DFT results

GaAl2N3 (C222, No. 21), pressurized to 2.5 GPa by r2SCAN => longest distance from Ga to its first shell of neighbours 1.945 Å, change in volume -1.173 %
In6GaAlN8 (Pm, No. 6), pressurized to 6 GPa by PBE => longest distance from Ga to its first shell of neighbours 2.102 Å, change in volume -4.074 %
GaB5N4P2 (Cm, No. 8), pressurized to 2 GPa by PBE+D3(BJ) => longest distance from Ga to its first shell of neighbours 1.906 Å, change in volume -7.707 %
In2AlGaO6 (Cm, No. 8), under biaxial strain of +0.8% in the (001) plane by PBEsol => longest distance from Ga to its first shell of neighbours 1.917 Å, strain normal to the (001) plane -0.305 %
In2GaAlAs4 (Pmm2), +3.6% biaxial strain in the (010) plane by PBEsol => longest distance from Ga to its first shell of neighbours 2.550 Å, strain normal to the (010) plane -2.043 %
Ga2O3 (Pbcn), +2.4% biaxial strain in the (001) plane by PBEsol => longest distance from Ga to its first shell of neighbours 2.198 Å, strain normal to the (001) plane -1.811 %
SbGaSe2Te (Pm, No. 6), +4.5% axial strain in the [100] direction by PBE+D3(BJ) => longest distance from Ga to its first shell of neighbours 3.419 Å, mean transverse strain -1.197 %
Hg11Ga4P4Cl16 (C2/m), +1% uniaxial strain along [001] by LDA => longest distance from Ga to its first shell of neighbours 2.187 Å, mean transverse strain -0.435 %
In4Ga4As7Sb (Amm2, No. 38), -2.4% axial strain in the [100] direction by PBEsol => longest distance from Ga to its first shell of neighbours 2.589 Å, mean transverse strain 0.628 %
Cd4CuGaO6 (P2/m, No. 10), pressurized to 1.5 GPa by PBEsol => longest distance from Ga to its first shell of neighbours 1.917 Å, change in volume -1.580 %
BaCaGa4O8 (Imm2), +2% biaxial strain in the (001) plane by PBEsol => longest distance from Ga to its first shell of neighbours 1.856 Å, strain normal to the (001) plane -1.590 %
GaTa (Cmmm, No. 65), +1.5% axial strain in the [010] direction by PBE => longest distance from Ga to its first shell of neighbours 3.086 Å, mean transverse strain -0.423 %
Sc2GaN3 (Immm, No. 71), +1.2% axial strain in the [100] direction by PBEsol => longest distance from Ga to its first shell of neighbours 2.224 Å, mean transverse strain -0.256 %
ordered Ga0.75Al0.25N (Pm, No. 6), under biaxial strain of -2.25% in the (001) plane by PBEsol => longest distance from Ga to its first shell of neighbours 1.949 Å, strain normal to the (001) plane 1.526 %
ScGaO3 (Pnma, No. 62), +1.5% axial strain in the [001] direction by PBE => longest distance from Ga to its first shell of neighbours 2.056 Å, mean transverse strain -0.491 %
In6AlGaS8 (Amm2), +2.4% biaxial strain in the (010) plane by r2SCAN => longest distance from Ga to its first shell of neighbours 2.309 Å, strain normal to the (010) plane -2.542 %
Fe2GaN (P2_1, No. 4), under biaxial strain of +1% in the (010) plane by PBEsol => longest distance from Ga to its first shell of neighbours 2.194 Å, strain normal to the (010) plane -0.881 %
ordered Ga0.2Al0.8P (Imm2, No. 44) by PBEsol => longest distance from Ga to its first shell of neighbours 2.363 Å
Ga2SiO5 (Pnma, No. 62) by PBE => longest distance from Ga to its first shell of neighbours 2.090 Å
Ga2AlSb3 (Imm2, No. 44), pressurized to 6 GPa by PBE => longest distance from Ga to its first shell of neighbours 2.602 Å, change in volume -9.642 %
Sc2InGaO6 (Cm), -1.2% biaxial strain in the (001) plane by PBEsol => longest distance from Ga to its first shell of neighbours 2.297 Å, strain normal to the (001) plane 1.205 %
Ga3AlP3As (Cm), +3% uniaxial strain along [010] by PBEsol => longest distance from Ga to its first shell of neighbours 2.445 Å, mean transverse strain -0.726 %
In2AlGaN4 (Cm, No. 8), under biaxial strain of +0.5% in the (100) plane by PBEsol => longest distance from Ga to its first shell of neighbours 2.013 Å, strain normal to the (100) plane -0.336 %
Ga2Al2SiO8 (Cm, No. 8), under biaxial strain of +1.5% in the (001) plane by r2SCAN => longest distance from Ga to its first shell of neighbours 2.175 Å, strain normal to the (001) plane -0.914 %
Fe2Ga (Cmmm), at 9 GPa by PBEsol => longest distance from Ga to its first shell of neighbours 2.611 Å, change in volume -4.655 %
InGa4AlP6 (Cm, No. 8), under biaxial strain of +1% in the (100) plane by PBEsol => longest distance from Ga to its first shell of neighbours 2.398 Å, strain normal to the (100) plane -0.606 %
monoclinic GaAlO3 (C2/m, No. 12), under biaxial strain of +0.75% in the (001) plane by PBEsol => longest distance from Ga to its first shell of neighbours 2.078 Å
ordered GaP0.5As0.5 (Pmn2_1, No. 31), +2.4% axial strain in the [010] direction by PBEsol => longest distance from Ga to its first shell of neighbours 2.469 Å, mean transverse strain -0.563 %
AlIn2Ga3N6 (Cm, No. 8), +0.5% axial strain in the [100] direction by PBE => longest distance from Ga to its first shell of neighbours 2.040 Å, mean transverse strain -0.127 %
La2FeNiGa4 (Amm2, No. 38) by PBE => longest distance from Ga to its first shell of neighbours 2.593 Å
InGa6AlN8 (Cm, No. 8), -3% axial strain in the [100] direction by PBEsol => longest distance from Ga to its first shell of neighbours 1.996 Å, mean transverse strain 0.750 %
Ga3AsSb2 (Imm2) by PBE => longest distance from Ga to its first shell of neighbours 2.691 Å